First-principles data

Crystal, Symmetry, System, Method, Remark, Calculated direct band gap [eV]
SnGe₃Se₄, Pm, -, HSE06@PBE, -, 1.307
W2S3Se, -, "sheet, +2% uniaxial strain along a shortest lattice vector", DFT-r2SCAN, -, 1.760
GaSc₃O₆, R3̄, -, WC, -, 4.316
ZrS₂, P4₂/nmc, -, LDA (VWN), -, 0.747
NaLaTi₂O₆, P4/mmm, -, PBEsol0, -, 4.339
KLaSn₂O₆, P4/mmm, initial space group Cm, r2SCAN+rVV10, -, 2.885
In₂PAs, Pmn2₁, -, PBE0, -, 1.610
Ga₇AlP₆Sb₂, Pm, -, PBE+D3(BJ), doubtful: the gap is so narrow that the bands may be crossed or inverted, 0.117
K2TaVO6, Fm-3m, on the lattice of K2TaNbO6, DFT-PBEsol, -, 0.579
CdZnNb₂S₇, C2, -0.75% biaxial strain parallel to (001), PBE0@PBE, -, 2.281
BeZnO₂, P3m1, "+1.5% equibiaxial strain in (0001), other strain components zero", DFT-PBEsol, -, 2.079
MgCdZn₂Te₄, P3m1, -, HSE06@PBE, -, 1.589
In₅AlAs₆, Cm, -, HSE06+D3(BJ), -, 0.721
AgBS₂, I4̄2d, -, PBE0@PBE, -, 3.918
TaNbO₅, Pm, -, DFT-HSE06, -, 4.106
Ge₅SiN₈, F4̄3m, -, GLLB-SC, -, 3.622